Calculated properties

reaction Rh(CH3C(O)CHC(CH2)O)(acac)2* → Rh(acac)2* + CH3C(O)CHC(CH2)O* on Rh(111) precovered with 23.5 B per nm², 1.57 nm² cell, acac: acetylacetonate by harmonic transition-state theory on RPBE//rev-vdW-DF2 (remark: the surface itself rearranges; the layer rearranges into a lower form than its reference; the layer has a lower arrangement that the search missed; counts from the reactant's rearranged layer; the search may have missed a lower arrangement of the layer) -> log₁₀ of the forward rate constant kf (s⁻¹) at 200 °C 10.6, log₁₀ of the forward rate constant kf (s⁻¹) at 300 °C 11.2, log₁₀ of the forward rate constant kf (s⁻¹) at 400 °C 11.6
fluorinated (111) surface of cubic bixbyite In2O3, 3.4 F atoms/nm², reaction In(tfac)* + F* + Htfac(g) → In(tfac)2* + HF(g) (tfac = trifluoroacetylacetonate) at a top In atom (originally bonded to 3 O and 3 F), 1.78 nm² cell by rev-vdW-DF2//r²SCAN+rVV10 (remark: not checked against measurements; a state may be metastable) -> energy change on ligand uptake 0.61 eV
initially adsorbate-free p(2×2) asymmetric-dimer Si(100) slab with F added at an areal density of 13.5 nm⁻², one impact of a neutral 50 eV Ar atom, incident at 55° from the normal, on a line that passes 1.98 Å from F 1.0 Å above the top and 0.81 Å from F 0.9 Å above the top, slab at 0 K, at the moment of the greatest force on the projectile by PBEsol on r²SCAN geometries (remark: not checked against measurements; one trajectory, not a mean) -> P.E. w.r.t. the resting slab and a non-interacting projectile 12.70 eV
monoclinic HfO2 (P21/c), Re on Hf's site, charge +2, spin 1/2, about C1 symmetry, nucleus: O with 1 Re at 2.02 Å and 3 Hf at 2.22 to 2.35 Å, 2.02 Å from the atom with the most spin by PBEsol on HSE06 geometries -> isotropic hyperfine interaction with the oxygen-17 nucleus -0.83 MHz, anisotropic ¹⁷O hyperfine coupling constant b (A∥ = a + 2b) -9.18 MHz, oxygen-17 quadrupole coupling constant (QCC) -4.23 MHz, Voronoi atomic spin population ρ 0.059 electrons
the aqueous cleavage of the Zr-O bond of Zr(OH)3-OZr(OH)3 (a cluster model of ZrO2) by OH⁻, 2 further explicit waters, etchant at 1 mol/L, hydrolysis by r²SCAN-D4/SMD//B3LYP-D4 (remark: this method missed its lab check; includes the metal's uptake of water; the metal may hold too few waters; forms with a further bridge, which can be much lower, were left out) -> Gibbs free energy of the reactant complex relative to the separated reactants at 25 °C -90.7 kJ/mol, Gibbs energy of the activated complex for zirconium–oxygen bond rupture minus that of the isolated reactants at 25 °C -48.8 kJ/mol, ΔGPC relative to isolated reactants (T = 25 °C) -60.9 kJ/mol
a-InGaZnO (In:Ga:Zn = 1:3:6), Ga atom (bonded to 4 O; 2.96 Å from the defect) at an O vacancy (charge +2; the missing O was bonded to 1 Ga and 3 Zn; nearest metals Zn at 2.0 Å, Zn at 2.5 Å, Zn at 2.8 Å, Zn at 2.8 Å and Ga at 3.0 Å) by r²SCAN (remark: not checked against measurements; a learned potential made the glass; includes a lasting rearrangement of the glass; without the cell's charged background, about 0.2 eV higher per unit of positive charge; with the core hole its sign may differ) -> initial-state Ga 1s core-level binding energy shift relative to the Ga average in the defect-free film -0.29 eV, change in the atom's initial-state Ga 1s binding energy on introducing the defect -0.09 eV
wurtzite GaN with Ca on 4.17% of the cation sites and Sn on 4.17% of the cation sites, stress-free, one quasi-random Ga44Ca2Sn2N48 cell by r²SCAN (remark: the same calculation in r2SCAN+rVV10 missed its lab check) -> ion-clamped dielectric constant perpendicular to c 5.52, optical dielectric constant along the c-axis 5.68
hafnium monocarbide (HfC) (Fm-3m), diffusion of interstitial Co by PBEsol on r²SCAN geometries (remark: not checked against measurements) -> migration energy for three-dimensional diffusion 0.80 eV, transition-state solution energy of Co, highest saddle, vs. elemental bulk Co 6.57 eV
first transition state in the aqueous cleavage of the Si-Si bond of Si(OH)F-Si on an edge of a ten-atom cage cut from silicon and capped with H, as on a (100) face (a cluster model of silicon) by acid hydrolysis with H3O⁺, 3 further explicit waters, etchant at 1 mol/L, associative path; at this point: Si-O forms by B3LYP-D4/C-PCM -> length of the Si–Si bond to the leaving group 2.347 angstrom, imaginary frequency (absolute value) 76 cm^-1, bond-forming Si–O distance 2.775 angstrom, angle of the bond being formed to the leaving-group bond 80 °
single P adatom on bare Ti-terminated TiN(111) by rev-vdW-DF2 (remark: the same calculation in r2SCAN+rVV10 missed its lab check on barriers; the search for paths was incomplete; the program warned about an electronic state) -> lowest hopping diffusion barrier 0.228 eV
C (Fd-3m), Na on C's site, net spin 1 μB at charge -2 and 0 μB at charge -3 by HSE06 (remark: an unsure charge correction) -> generalized coordinate change ΔQ, charge states -2/-3 0.71 amu^½ Å, largest atomic displacement between the -2 and -3 charge states 0.12 angstrom
pentatitanium trisilicide (Ti5Si3) (P63/mcm), V impurity, rich limits set by the pure elements or spontaneous vacancies, ignoring other compounds by RPBE on r²SCAN geometries (remark: not checked against measurements) -> equilibrium interstitial diffusion activation energy Q in the Ti-rich limit, measured from its lowest-energy site 2.77 eV, equilibrium interstitial diffusion activation energy Q in the Si-rich limit, measured from its lowest-energy site 3.97 eV
gas-phase proton-transfer reaction BBr3 + PH3 → BBr2PH2 + HBr by r²SCAN-D4//ωB97X-D3(BJ) -> ΔH_rxn at 298 K 42.7 kJ/mol
aqueous equilibrium [As(C6H4O2)(OH)4]⁻ ⇌ [AsO3(C6H5O2)]²⁻ + H2O + H⁺, ligand, in any protonation state: catecholate by r²SCAN-D4/SMD//B3LYP-D4 with 12 explicit outer waters (remark: the same calculation in ωB97M-V/SMD missed its lab check; the method's mean absolute error on like measurements is 2.6 log units) -> pKa value at 25 °C 9.0
unpassivated clean InSb(110) surface, reaction Zn(CH3)2(g) → ZnCH3* + CH3* (dissociative adsorption; ZnCH3 goes to the Sb atom and CH3 to the In atom) at two bonded surface atoms (bare In and bare Sb), 1.80 nm² cell by rev-vdW-DF2//r²SCAN+rVV10 (remark: r2SCAN+rVV10 missed its lab check on barriers; a lower path may exist) -> transition-state energy relative to the adsorbed state 0.60 eV, transition-state energy relative to the separated reactants 0.09 eV, reverse barrier height Eb,rev 0.74 eV, overall energy barrier (largest rise from any state to a later one) 0.60 eV
a-InGaZnO4 (low density, 5.24 g/cc), O atom (neighbours In at 2.11 Å (which has 4 O), In at 2.14 Å (4 O), In at 2.20 Å (5 O), In at 2.32 Å (6 O); 3.58 Å from the defect) at an O vacancy with one H 4.1 Å away (charge 0; as H on metal; the missing O was bonded to 2 In and 1 Zn; the metals nearest to the vacant site are In at 1.8 Å, In at 1.9 Å, Zn at 2.2 Å, Zn at 2.5 Å and In at 3.5 Å) by HSE06 on r²SCAN geometries (remark: not checked against measurements; a learned potential made the glass; this form is never the stable one in HSE06) -> ¹⁷O isotropic hyperfine coupling constant -40.3 MHz, ¹⁷O HFC tensor principal value of least magnitude -31.8 MHz, intermediate-magnitude principal value of the ¹⁷O hyperfine tensor -31.9 MHz, principal ¹⁷O HFCC (largest in magnitude) -57.3 MHz
bare rutile TiO2(110), ordered monolayer of the sulfonic acid C4H10O3S (R-SO3H → RSO3* + H*, R = butyl, H* on a surface anion), 3.49 molecules per nm², 2 per cell by BEEF-vdW on rev-vdW-DF2 geometries (remark: this kind of calculation missed its lab check; sensitive to the slab's thickness; such changes were mostly too negative) -> ΔΦ (vacuum level shift, no band bending) -0.50 eV
antiferrodistortive strontium titanium oxide, Ru substituting for Ti, charge +2, spin 1, about C1 symmetry, nucleus: Sr with 12 O at 2.65 to 2.86 Å, 3.4 Å from the atom with the most spin by r²SCAN on HSE06 geometries (remark: some of the distortion may be the host's own; the isotropic part lacks core polarization) -> ⁸⁷Sr Fermi contact constant a -1.24 MHz, axial part (A∥ − A_iso)/2 of the ⁸⁷Sr hyperfine interaction -0.19 MHz
α-cristobalite SiO2(101) with 4.9 single silanols per nm², band of the O-H stretch of weakly hydrogen-bonded OH bonded to Si (the lower in wavenumber of 2 such; one mode per cell) at the reacting site after the step O-H* + BCl3 → O-BCl2* + HCl, 1.6 nm² cell by GGA-PBEsol (remark: the product may have lower forms) -> average length of the stretching bonds 0.983 angstrom
zinc-blende GaSb (F-43m), Be on Ga's site, in its lowest form at each charge by HSE06 (remark: not checked against measurements) -> relaxation volume (charge state -1, electron reservoir at the VBM) -16.6 Å^3, relaxation volume in charge state -1 with the Fermi level at the conduction band minimum -41.2 Å^3, linear strain dependence of the formation energy under in-plane biaxial tension on (001), defect charge -1, Fermi level pinned at the valence band edge 64 meV/%, slope of defect formation energy vs. tensile strain, uniaxial stress along [110], charge -1, Fermi level at the valence band edge 31 meV/%
CCCH2O* on Ir(100) by optB88-vdW//rev-vdW-DF2 (remark: the same calculation in rev-vdW-DF2 missed its lab check) -> formation energy w.r.t. CH4(g) + H2O(g) + H2(g) 3.45 eV
hexagonal lanthanum(III) oxide, Co substituting for La, charge 0, spin 2, about Cs symmetry by DD-PBE0 on HSE06 geometries -> integrated spin density summed over all Co sites 3.09 electrons, integrated spin density summed over all La sites 0.03 electrons, integrated spin density summed over all O sites 0.88 electrons
HBr surface species on C54-TiSi2(131) with Si and Ti in the outermost layer (axis lengths a < b < c) by detailed balance with unit sticking on rev-vdW-DF2 (remark: this method missed its lab check on binding energies; some starts fell apart, so it may be short-lived) -> desorption rate constant at 200 °C, log10(k/s⁻¹) 7.7, desorption rate constant at 300 °C, log10(k/s⁻¹) 8.8, desorption rate constant at 400 °C, log10(k/s⁻¹) 9.6
H2O2/HF-mediated oxidation of the Ge-Ge bond of GeH2(OH)-GeH3 (cluster model for Ge) in water, 3 further explicit waters, etchant at 1 mol/L, its parts already together, multistep oxidation by ωB97M-V/C-PCM//B3LYP-D4 (remark: this method missed its lab check; the change with temperature is unreliable; probably too high, as this functional overestimates saddles with a long O-O bond; ωB97M-V's barriers for Ge and SiGe are far above those from measured etch rates) -> per-bond log10 TST rate (rate in s⁻¹) for 1 M preassociated etchant at T = 80 °C -6.6
first transition state in the aqueous oxidation of the Si-Si bond of Si(OH)-Si at a corner of a ten-atom cage cut from silicon and capped with H, as on a (111) face (a cluster model of silicon) by H2O2 with NH3, 3 further explicit waters, etchant at 1 mol/L, its parts already together, multistep oxidation; at this point: Si-O forms by B3LYP-D4/C-PCM -> length of the Si–Si bond to the leaving group 2.395 angstrom, imaginary frequency (absolute value) 95 cm^-1, bond-forming Si–O distance 2.429 angstrom, angle of the bond being formed to the leaving-group bond 175 °
reaction Ru(cymene)(tmm)* + O* → Ru(cyclo[C(CH(CH3)2)CHCHC(CH2)CHCH])(tmm)* + OH* on Ru(0001) precovered with 5.0 O per nm², 1.59 nm² cell, cymene: p-cymene, tmm: trimethylenemethane by harmonic transition-state theory on optB88-vdW//rev-vdW-DF2 (remark: the same calculation in rev-vdW-DF2 missed its lab check on clean surfaces' barriers; may be too fast, as any rise to the separated fragments isn't counted) -> log10 of the site-normalized forward rate constant in s⁻¹ at unit coverages, 200 °C 0.3, log10 of the site-normalized forward rate constant in s⁻¹ at unit coverages, 300 °C 2.5, log10 of the site-normalized forward rate constant in s⁻¹ at unit coverages, 400 °C 4.1
MFM capacitor at V = 0 (film: Pca21 HfO2 (001), both electrodes: TiN (111) with N termination), 8 cation planes thick, rock-salt TiN strained to fit the film, abrupt single-domain model, polarization counted from cubic fluorite by TASK on r²SCAN+rVV10 geometries (remark: the same calculation in r2SCAN+rVV10 missed its lab check; an electrode reconstructed; includes any change in the interface's bonding) -> n-type SBH difference between polarization states (away from minus toward the electrode) -2.04 eV
clean Ti(0001), surface Ti atom (bonded to 12 Ti, and to Hf of the adsorbate; 0.6 Å below the adsorbate-free surface's top heavy atom) beside reacted HfCl4 (split into Cl2Hf (on Ti) and 2 × Cl (on Ti)), coverage 0.84 per nm² by r²SCAN on r²SCAN+rVV10 geometries (remark: other products may be lower) -> Bader atomic charge q(Ti) in the electronic ground state -0.20 e, Q_Bader of Ti (final state, incl. core-hole charge) -0.96 e
Ta4N5 (I4/m), Ir substituting for Ta by optB86b-vdW on r²SCAN geometries (remark: not checked against measurements) -> solution energy of Ir relative to bulk Ir and bulk Ta 5.69 eV
4H-silicon carbide (P63mc), defect pair of a C interstitial and Ti substituting for Si, 4H polytype, charge -1, spin 1/2, on the quasi-cubic site of Si, about Cs symmetry, nucleus: C with 1 C at 1.38 Å, 1 Si at 1.71 Å and 1 Ti at 1.91 Å, part of the defect and with the most spin by r²SCAN on HSE06 geometries -> Voronoi atomic spin population ρ 0.487 electrons
Ti-doped Σ5 (310)[001] symmetric tilt grain boundary of bcc W, one solute atom per 0.79 nm² by r²SCAN (remark: only its sign was checked against measurements) -> ΔW_sep per solute atom (Rice-Wang), solute at the most stable site of either fracture surface, negative for embrittlement -0.93 eV, change in the Griffith work of interfacial separation due to the solute (most stable site on either fracture surface) -0.19 J/m^2
β-silicon nitride (P63/m), K substituting for Si, charge -3, K relaxed off the site, like an interstitial beside a vacancy, no free-carrier scattering, 1e20 defects/cm³ by PBEsol (partly with r²SCAN force constants) + T-matrix and Boltzmann transport (remark: the same calculation in r2SCAN missed its lab check on dopants that give free carriers; this method makes the pure crystal's conductivity far too high; rough, as a distortion around the defect is nearly unstable) -> mean rate of pure mass-difference scattering of phonons by defects at 2 THz 0.025 ns⁻¹, mean rate of pure mass-difference scattering of phonons by defects at 3 THz 0.16 ns⁻¹, mean rate of pure mass-difference scattering of phonons by defects at 4 THz 0.42 ns⁻¹, mean rate of pure mass-difference scattering of phonons by defects at 6 THz 3.7 ns⁻¹, mean rate of pure mass-difference scattering of phonons by defects at 8 THz 8.5 ns⁻¹, mean rate of pure mass-difference scattering of phonons by defects at 12 THz 9.9 ns⁻¹